DFT results

Cu$_{2}$FeVO$_{4}$ in P-1 was studied in r²SCAN+U, where its computed VBM–CBM gap equals 0.86 eV.
Mg2NBr in R-3m was studied in DFT-r2SCAN, where its volume equals 15.2 A^3/atom.
Within DFT-HSE06, Na$_{2}$Nb$_{3}$Tc$_{3}$Te$_{6}$ in Pm is found to have a computed VBM–CBM gap of 0.35 eV.
Within PBE linear response, MnCoIrGe in F-43m (transition: Curie) is found to have a Weiss temperature from linear-response exchange parameters of 807 K, a magnon band width W$_{mag}$ (linear-response method) of 518 meV and a D$_{sw}$ (linear response) of 634 meV Å².
Within DFT-PBE, Cr$_{4}$BeB$_{3}$ in Imm2 (spin polarization neglected) is found to have a formation energy of -0.41 eV/atom.
Within r²SCAN+rVV10, CaB$_{2}$S$_{4}$ in I-4 is found to have a density of 2.56 g/cc, a formation energy with respect to competing phases of 63 meV/atom and an E$_{coh}$ per atom of 4.89 eV/atom.
Within DFT-PBE, Zr$_{5}$B$_{6}$H$_{4}$ in R-3m is found to have a density of 5.93 g/cc, a formation energy with respect to competing phases of 9 meV/atom, an E$_{coh}$ per atom of 6.00 eV/atom and an electronic DOS g(E$_{F}$) of 0.12 per eV per atom.
Within DFT-r2SCAN, AlCrO$_{2}$ in R-3m is found to have a density of 4.44 g/cc, a formation energy with respect to competing phases of 142 meV/atom, an E$_{coh}$ per atom of 5.62 eV/atom and an electronic DOS g(E$_{F}$) of 0.04 per eV per atom.
Tl3LuI6 in C2 was studied in DFT-r2SCAN, where its density equals 5.43 g/cc, its formation energy with respect to competing phases equals 11 meV/atom and its E$_{coh}$ per atom equals 2.88 eV/atom.
LuHf$_{2}$Pt$_{3}$Sn$_{3}$ in I-4m2 was studied in DFT-PBE, where its density equals 12.15 g/cc, its formation energy with respect to competing phases equals 15 meV/atom, its E$_{coh}$ per atom equals 5.76 eV/atom and its electronic DOS g(E$_{F}$) equals 0.41 per eV per atom.
CuBeP in F-43m was studied in DFT-HSE06, where its computed smallest direct band-gap energy E$_{g}$,dir equals 2.31 eV.
KTlBr4 in I41/a was studied in DFT-PBE, where its formation energy equals -0.94 eV/atom.
Within DFT-r2SCAN, Ti2VCo6Ge3 in I4/mmm is found to have a maximum on-site magnetic moment of 1.23 μB, a net magnetization of 0.56 T, an abs(P(E$_{F}$)) of 100 % and a ferromagnetic stabilization energy relative to the lowest competing magnetic order of 84 meV per magnetic atom.
cubic ScH$_{3}$ was studied in DFT-r2SCAN, where its density equals 2.99 g/cc, its formation energy with respect to competing phases equals 114 meV/atom, its E$_{coh}$ per atom equals 3.24 eV/atom and its electronic DOS g(E$_{F}$) equals 0.19 per eV per atom.
Within r²SCAN+rVV10, PbZrF$_{6}$ in Cmme is found to have a net spin moment of 0.00 μ_B/atom.
Within DFT-r2SCAN, K$_{2}$PbNi$_{2}$(CN)$_{4}$ in Fmm2 (spin polarization neglected) is found to have a density of 3.67 g/cc and an E$_{coh}$ per atom of 5.01 eV/atom.
Within r²SCAN+rVV10, KZnAs in P-6m2 is found to have a net spin moment of 0.00 μ_B/atom.
KRa$_{2}$CuO$_{4}$ in I4/mmm was studied in DFT-r2SCAN, where its formation energy equals -1.89 eV/atom.
laihunite (Fe$_{3}$Si$_{2}$O$_{8}$) was studied in DFT-r2SCAN, where its net spin moment equals 0.00 μ_B/atom.
Pb2FeTaO6 in C2 was studied in r²SCAN+U, where its formation energy equals -1.95 eV/atom.
Within DFT-PBE, KPd$_{3}$O$_{6}$ in C222$_{1}$ is found to have a density of 3.81 g/cc, a formation energy with respect to competing phases of 232 meV/atom, an E$_{coh}$ per atom of 3.44 eV/atom and an electronic DOS g(E$_{F}$) of 0.43 per eV per atom.
Mn4TlP3 in P4/mmm was studied in DFT-r2SCAN, where its density equals 5.45 g/cc, its formation energy with respect to competing phases equals 54 meV/atom and its E$_{coh}$ per atom equals 3.58 eV/atom.
Within DFT-r2SCAN, NiMoO(PO$_{4}$) in C2/c is found to have a net spin moment of 0.00 μ_B/atom.
MnAlSb$_{2}$O$_{6}$ in P-1 was studied in r²SCAN+rVV10, where its volume equals 14.3 A^3/atom.